Compound  Symmetry  Case  Theory  Result
AlIn2BN4  R3m, rhombohedral  -  DFT (r2SCAN)  volume 12 Å³/atom
YRh2P2  P4/nmm  -2% uniaxial strain along [001]  DFT (r2SCAN)  mean transverse strain 0.729 %
Ca2Al2Te5  P-3m1  +1.6% biaxial strain in the (0001) plane  r2SCAN+D3(BJ)  energy relative to the unstrained cell 3.733 meV/atom; mean in-plane stress, positive in tension 1.143 GPa
La3Y2LuO9  P3m1  -1.5% biaxial strain in the (10-10) plane  DFT (r2SCAN)  volume 15 Å³/atom